Compound & Space group & Case & experimental value & Method & Result \\
\hline
SnSi4C5 & R3m, No. 160 & neutral silicon-site vacancy (VSi) (site 1 of 4), 30-site supercell & - & LDA & total magnetic moment per cell 0.000 μ_B; largest on-site spin moment 0.000 μ_B \\
SrTiO3 & P4/mmm, No. 123 & chlorine incorporated on the oxygen sublattice (ClO) (site 2 of 2), +1.5% (001) epitaxial strain, dopant fraction 1/18 & - & PBEsol & a-axis lattice constant 3.954 Å; c-axis length 4.019 Å; average bond length at the dopant site (2 nearest neighbors) 2.350 Å; per-atom volume change ΔV/V_0 4.250 % \\
δ-Pd2Al3 & P-3m1, No. 164 & zinc incorporated on the aluminum sublattice (ZnAl) (6-fold site), 1 out of 18 & - & r2SCAN & a-axis lattice constant 4.205 Å; c-axis length 5.186 Å; average bond length at the dopant site (6 nearest neighbors) 2.580 Å; per-atom volume change ΔV/V_0 0.014 % \\
InP & - & (110) facet, thickness t = 8.3 Å & bulk InP (zincblende, F-43m): band gap = 1.41 eV (0 K) & HSEsol & calculated bandgap energy 1.91 eV \\
TiPtSe2Te2 & P3m1 & - & - & rVV10+SOC & electronic DOS in a window of about ±0.2 eV centered on the Fermi energy 0.398 states/eV per atom \\
Al8C3Si3 & P1 & neutral Si interstitial, 28-atom cell & - & PW91 & electronic DOS in a window of about ±0.4 eV centered on the Fermi energy 0.242 states/eV per atom \\
MgZnO2 & Pmmn, No. 59 & (010) facet, thickness t = 4.2 Å & - & PBEsol & surface energy 0.87 J/m² \\
PtNiSi2 & Pmn2_1, No. 31 & (010) facet, thickness t = 5.4 Å & - & r2SCAN & E_vac − E_F 5.15 eV \\